Computed values

the a-Hf0.6B0.4O1.8/GaN heterojunction was studied in r2SCAN with hybrid band edges (remark: a learned potential made the glass; this method failed a lab check: barrier for electrons), where its electron barrier equals 2.613 eV. KNbO3/LaAl0.25Sc0.75O3 on LaAl0.25Sc0.75O3(001) was studied in a dielectric-dependent hybrid + spin-orbit coupling, where its hole barrier from the first layer into the second equals 0.110 eV, its computed first layer's gap equals 2.904 eV and its computed second layer's gap equals 6.285 eV.